DFT results

A Co(Hf) center in hexagonal HfB2 (P6/mmm, no. 191) was studied in r²SCAN, where its partial charge on cobalt from Bader analysis equals 0.70 e, its magnetic moment on the Co atom equals 2.12 μ_B, its trace of the relaxation volume tensor equals -3.4 Å3, its minimum Co-B distance equals 2.48 angstrom and its minimum Co-Hf distance equals 3.11 angstrom.
The N(O)–Ta(Hf) pair in monoclinic HfO2 (net charge -1, electron spin 1/2, host O site with 4 bonds to Hf averaging 2.20 Å, symmetry close to C1) was studied in r²SCAN on HSE06 geometries, where its spin population summed over all Hf atoms equals 0.14 electrons, its spin population summed over all N atoms equals 0.03 electrons, its spin population summed over all O atoms equals 0.23 electrons and its spin population summed over all Ta atoms equals 0.60 electrons.
Na-Ga co-doped h-BN-like ZnO (4.17% Na, 4.17% Ga of cation sites), constrained to be planar (cell and ions relaxed to zero stress, single Zn44Na2Ga2O48 SQS cell) was studied in HSE06 on r²SCAN+rVV10 geometries (remark: not checked against measurements), where its valence-band maximum relative to that of the wurtzite phase, aligned at the anions equals -0.03 eV and its E_CBM − E_CBM(wurtzite), aligned at the anions equals 0.04 eV.
Al(N(CH3)2)3 adsorbed on Al-terminated RuAl(100) precovered with 14.9 Al per nm² (simulation cell of 1.61 nm² in the surface plane) was studied in rev-vdW-DF2 (remark: this method missed its lab check on clean surfaces; the surface itself rearranges; the layer is metastable), where its E_ads (negative if bound) equals -2.36 eV and its change in adsorption energy relative to the clean surface (positive = weaker binding) equals 0.60 eV.
aqueous-phase Si–N bond scission by HF + H3O⁺ in the SiBN model cluster SiF3-NHBH2 (3 additional explicit water molecules, 1 M preassociated etchant, associative pathway) was studied in r²SCAN-D4/SMD//B3LYP-D4 (remark: this method missed its lab check; the change with temperature is unreliable; ωB97M-V's Si-N barriers are far below those from measured etch rates), where its per-bond log10 TST rate (rate in s⁻¹) for 1 M preassociated etchant at T = 80 °C equals 3.4.
W diffusing along a symmetric Σ5 (310)[001] tilt boundary in BCC molybdenum was studied in PBEsol (remark: the same calculation in r2SCAN missed its lab check), where its activation energy for diffusion along [001] (including any defect formation energy) equals 2.85 eV, its activation energy for diffusion along [1-30] (including any defect formation energy) equals 3.39 eV, its change in diffusion activation energy from bulk to boundary (direction of lowest activation energy) equals -1.62 eV and its segregation-corrected activation energy difference, Qgb + E_seg − Q_bulk (easiest direction) equals -1.61 eV.
the near-interface indium dangling bond (backed by two phosphorus atoms and one oxygen atom) in a stack of Al2O3 on indium-terminated InP(001) (0.4 Å into the InP from interface 2, the lower cation-terminated (001) face of InP against Al2O3, total charge +1, reaction: In-H + H in a bond of the channel → bare In + H2) was studied in r²SCAN + transition-state theory with a kT/h prefactor (remark: one path at one site in one model; the bonds that change differ from those named; not checked against measurements), where its log10 of the ZPE-corrected reverse rate constant in s⁻¹ at 125 °C equals -3.2 and its log10 of the ZPE-corrected reverse rate constant in s⁻¹ at 400 °C equals 3.6.
Within r²SCAN+rVV10, the reaction O-SiMe2(NMe2)* + O → O-SiOMe(NMe2)* + Me (ligand's substitution by a radical; following O-H* + SiMe2(NMe2)2 → O-SiMe2(NMe2)* + HNMe2; the grafted Si is bonded to one O of the surface) on hydroxylated α-cristobalite SiO2(101) (single silanols, 4.9 OH/nm²) (periodic cell with a 1.63 nm² cross section) is found to have a ZPE contribution to ΔE_rxn (separated products relative to separated reactants) of -0.10 eV.